DFT results

At the rev-vdW-DF2 level, the reaction Rh(MeCp)(chd)* → Rh(chd)* + (MeCp)* on Rh(111) precovered with 7.6 CO per nm² (1.57 nm² cell, chd: 1,3-cyclohexadiene) (remark: the saddle is mainly another motion than the bond's breaking) shows a Rh-C distance in the transition state (breaking bond) of 2.29 Å, a magnitude of the transition state's imaginary frequency (rigid slab) of 23 cm-1, a net Bader charge on the adsorbate in the transition state of 0.70 e and a zero-point correction to the forward barrier of -0.01 eV.